DFT results

zinc tin sulfide (ZnSnS3) (space group R-3) by PBEsol → hole effective mass (harmonic mean over directions) 0.503 m_0, polycrystalline shear modulus in the Voigt-Reuss-Hill approximation 16.62 GPa, polycrystalline Young's modulus (Hill) 43.01 GPa, stiffness matrix element C11 131.9 GPa, stiffness matrix element C12 50.03 GPa